Calculated properties

compound & space group & theory & result \\
\hline
C16H10AgClN4O6 & P-1 & r2SCAN+rVV10 & field gradient Vzz (Ag) 10.8 ×10²¹ V/m²; field gradient's asymmetry (Ag) 0.22; field gradient Vzz (Cl) 0.66 ×10²¹ V/m²; field gradient's asymmetry (Cl) 0.73; quadrupole coupling size (Cl) 1.31 MHz; highest NQR line (Cl) 0.709 MHz \\
CrLaGe$_{3}$ & P6$_{3}$/mmc & DFT (r2SCAN) & field gradient Vzz (La) 3.24 ×10²¹ V/m²; field gradient's asymmetry (La) 0.00; quadrupole coupling size (La) 16.1 MHz; highest NQR line (La) 3.45 MHz; field gradient Vzz (Cr) -1.30 ×10²¹ V/m²; field gradient's asymmetry (Cr) 0.00 \\